Computed values

Sr6As3N [P21/c] | r2SCAN+rVV10 | hole effective mass at 2° from the c* axis: 1.5 m₀ | hole effective mass along b: 2.9 m₀ | mh at 2° to [100]: 3.4 m₀
CdLaKO3 [P21/m] | r2SCAN | hole effective mass along a direction 6° from [101]: 2.8 m₀ | hole effective mass along b: 4.3 m₀ | hole effective mass along a direction 11° from [10−1]: 8.2 m₀
PaCrCd4O8 [R3m] | r2SCAN+U | hole effective mass in the ab plane: 16 m₀ | c-axis hole effective mass: 19 m₀
Sn2Ni2ZrHf [Pm] | r2SCAN | hole effective mass along b: 0.80 m₀ | hole effective mass along a direction 3° from [10−1]: 0.82 m₀ | hole mass 24° off the bc-plane normal: 0.84 m₀
Tl2FrF7 [Cmmm] | r2SCAN | hole mass along the a-axis: 4.5 m₀ | hole effective mass along b: 5.5 m₀ | c-axis hole effective mass: 7.4 m₀
nickel orthotellurate (Ni3TeO6) [P21/c] | r2SCAN+U | hole effective mass along b: 2.2 m₀ | hole mass 17° off the bc-plane normal: 3.5 m₀ | hole eff. mass (17° from c): 11 m₀
RhNaF4 [P21/c] | r2SCAN | hole eff. mass (13° from c): 9.2 m₀ | hole effective mass along b: 9.3 m₀ | hole mass 13° off the bc-plane normal: 15 m₀
VTa2Sr3O9 [P-3m1] | r2SCAN+U | hole effective mass in the ab plane: 1.6 m₀ | c-axis hole effective mass: 30 m₀
Fe2TlBr8 [C2/m] | r2SCAN+U+rVV10 | hole eff. mass (6° from c): 1.5 m₀ | hole mass 6° off the bc-plane normal: 5.9 m₀ | hole effective mass along b: 6.9 m₀
AlBeNa4Si4O12Cl [I-4] | r2SCAN | hole effective mass in the ab plane: 21 m₀ | c-axis hole effective mass: 21 m₀
Cu2Ca3Si4O14 [C2/c] | r2SCAN | hole effective mass along a direction 11° from [10−1]: 15 m₀ | hole effective mass along b: 21 m₀ | hole effective mass along a direction 22° from [101]: 28 m₀
NiPS [Pbcn] | r2SCAN+rVV10 | hole mass along the a-axis: 2.1 m₀ | c-axis hole effective mass: 4.6 m₀ | hole effective mass along b: 13 m₀